Calculated properties

With r²SCAN, we obtain for an O atom (bonded to 1 In, 1 Ga and 1 Zn; to 2 In and 1 Ga without the defect; 2.71 Å from the defect) at an O vacancy with one H 2.2 Å away (charge -1; as H on metal; the missing O was bonded to 3 In and 1 Ga; the metals nearest to the vacant site are Ga at 1.6 Å, In at 2.2 Å, In at 2.5 Å, In at 2.5 Å and Ga at 3.4 Å) in amorphous 2:1:2 indium-gallium-zinc oxide (remark: not checked against measurements; a learned potential made the glass; it may ionize in a larger cell; metals trap two of the electrons, and in HSE06 such forms are almost never as stable as charge +1; without the cell's charged background, about 0.2 eV higher per unit of positive charge; with the core hole its sign may differ) an initial-state O 1s binding-energy shift (relative to its element's mean in the defect-free film) of -0.96 eV and an initial-state O 1s binding-energy shift (relative to the same atom without the defect) of -0.45 eV.
With r²SCAN, we obtain for Sr/Si co-doped rocksalt AlN with 8.33% Sr and 8.33% Si on the cation sites (zero pressure, one Al40Sr4Si4N48 SQS) (remark: the same calculation in r2SCAN+rVV10 missed its lab check) an energy relative to the wurtzite phase of 489.9 meV per formula unit.
With r²SCAN, we obtain for As at the Ga position (As_Ga) in gallium phosphide (GaP) (net spin moment: 0 μB for charge +2, 1 μB for charge +1) (remark: the same atoms are lower as another defect; this method missed its lab check) a transition level above valence band (+2/+1) of 0.43 eV and a transition level below conduction band (+2/+1) of 1.42 eV.
With B3LYP-D4/C-PCM, we obtain for the INT2 structure on the aqueous-phase pathway for Si–N scission of Si(CH3)(NH2)2-NHSiH3 (a molecular model of SiCN) by the H2PO4⁻ anion (3 further explicit waters, etchant at 1 mol/L, associative path; at this point: adduct) a Si-N distance (bond to the leaving group) of 2.025 Å, a Si-O distance (new bond) of 1.680 Å and an angle between the new bond and the bond to the leaving group of 86 degrees.
With r2SCAN+rVV10, we obtain for the etch step *La + *OH + HCl(g) → *La-Cl + H2O(g) (HCl turning OH into H2O) on hydroxylated hexagonal La2O3(0001), with 10.0 OH per nm² (1.20 nm² cell) (remark: not checked against measurements; no saddle was found; the surface has many forms, and lower ones may exist; the surface is metastable, as it has a lower form) an activation barrier (from the start of the path) of 0.00 eV.
Calculations on a surface Hf atom (bonded to 6 O, and to O of the adsorbate; 1.1 Å below the adsorbate-free surface's top heavy atom; one of 2 alike) beside intact adsorbed CO2 on hydroxylated (001) surface of monoclinic HfO2 with 7.6 bridging OH groups per nm² (at a coverage of 0.95/nm²) with HSE06 ΔSCF on r2SCAN+rVV10 geometries (remark: its lab check passed, but had no case like this; a bond of the surface opens; less sure for a transition metal in a compound) yield a core-level Hf 4f7/2 binding-energy shift (relative to the substrate's own line) of 0.24 eV.
With TASK, we obtain for interstitial O near the Si2N2O/Si(001) interface (8.2 Å into the Si from interface 1, bonded to 2 Si at charge 0) (remark: one site in one model; shallow levels aren't counted) a stable charge across the gap of Si of 0.00 e.
With LC-ωPBE-D3(BJ)/SMD//B3LYP-D4, we obtain for aq. HO2⁻ oxidation of GeF3-SnH3 (Ge-Sn bond, cluster model for GeSn) (stepwise oxidation mechanism, 3 additional explicit waters, etchant concentration 1 mol/L) (remark: this method missed its lab check; no saddle was found, so a constrained structure stands in for it; in ωB97M-V/SMD it lies below a neighboring minimum, so is no barrier from that side) a Gibbs energy of the first transition state relative to the separated reactants (Ge-O forms, 25 °C) of 55.2 kJ/mol.
With rev-vdW-DF2, we obtain for SiH3N(CH3)2* on PF3-precovered Si-terminated t-MoSi2(112) (4.0 PF3 per nm²) (slab area 1.24 × 10⁻¹⁴ cm² per cell) (remark: this method missed its lab check on clean surfaces; the surface itself rearranges; the layer rearranges into a lower form than its reference; an adsorbed state may be short-lived; the layer has a lower arrangement that the search missed; the search may have missed a lower arrangement of the layer; it binds differently on the clean surface) a change in adsorption energy from the clean surface (positive if weaker) of 0.80 eV.
Calculations on the aqueous-phase deprotonation reaction [Sr(NH2OH)(H2O)7]²⁺ → [Sr(NH2OH)(OH)(H2O)6]⁺ + H⁺ (ligand, in any protonation state: hydroxylamine) with LC-ωPBE-D3(BJ)/SMD//B3LYP-D4 with no outer waters and a literature proton hydration energy (remark: the same calculation in ωB97M-V/SMD missed its lab check; the method's mean absolute error on like measurements is 4.1 log units) yield a pKa at 25 °C of 14.6.
With transition-state theory on HSE06-D3(BJ)//r2SCAN+rVV10, we obtain for the etch step H2O2(g) → H2O (near the surface, with no covalent bond to it) + O (on the site's own Si and its neighbour Si), with the surface's Si-Si (the named bond) parted (the first reaction of H2O2 near the Si-Si chain bond of (*Si)(*SiH)2SiH) on H-covered Si(110) with one adatom bound to each topmost Si (simulation box with 1.25 nm² in-plane area) (remark: r2SCAN+rVV10 missed its lab check on barriers; another bond may react more easily) a log10 of the rate of crossing the barrier in s⁻¹ (from the gas at 1 Torr, per free site, 25 °C) of -15.0, a log10 of the rate of crossing the barrier in s⁻¹ (from the gas at 1 Torr, per free site, 250 °C) of -7.1, a log10 of the rate of crossing the barrier in s⁻¹ (from the gas at 1 Torr, per free site, 600 °C) of -2.7, a log10 of the rate constant of crossing the barrier in s⁻¹ (from the adsorbed state, 25 °C) of -7.9 and a log10 of the rate constant of crossing the barrier in s⁻¹ (from the adsorbed state, 250 °C) of 0.6.
Calculations on Sc/P co-substituted anatase TiO2 with 1 Sc and 1 P on the Ti sublattice per 16 f.u. (lowest-energy configuration found, zero stress, space group P1, axes of the ideal anatase cell with a ≤ b) with DFT-LDA (remark: not checked against measurements) yield a lattice constant a of 3.678 Å, a lattice constant b of 3.788 Å, a lattice constant c of 9.620 Å, a volume per formula unit of 33.51 Å³ and a largest deviation of a cell angle from 90° of 0.1 degrees.
Calculations on the reaction SiH3N(CH3)2* → N(CH3)2* + SiH3* on Si-terminated NbSi2(10-12) precovered with 13.7 Si per nm² (1.53 nm² cell) with RPBE//rev-vdW-DF2 (remark: not checked against measurements; the surface itself rearranges; the layer rearranges into a higher form than its reference, and a lower one may exist; the layer has a lower arrangement that the search missed) yield a reaction energy (each species adsorbed separately) of -0.84 eV.
Calculations on a Zn atom (bonded to 4 O; 2.78 Å from the defect) at interstitial H (charge -1; as H on metal; nearest metals In at 1.8 Å, In at 1.9 Å, Zn at 2.8 Å, Ga at 2.9 Å and Zn at 3.2 Å) in amorphous In-Ga-Zn oxide (In:Ga:Zn = 5:1:3) with r²SCAN (remark: such values missed their lab check; a learned potential made the glass; usually not the lowest form at this charge) yield a quadrupole coupling C_Q of ⁶⁷Zn of -19.3 MHz and a field-gradient asymmetry η of 0.57.
With rev-vdW-DF2 with HSE06 band edges, we obtain for Ce at the Zr position (Ce_Zr) in ordered Hf0.5Zr0.5O2 (space group P-1, triclinic) (ordered compound, μi set to the pure elements) (remark: not checked against measurements) a formation energy with Fermi level in mid gap of 0.98 eV and a most stable charge with Fermi level in mid gap of 0.00 e.
With binary-encounter-Bethe (BEB) theory on G0W0 levels//ωB97X-D3(BJ), we obtain for gaseous SnH3(SiMe3) (name: trihydrido(trimethylsilyl)tin) (remark: this method missed its lab check) a peak total electron-impact ionization cross section of 18.8 Å².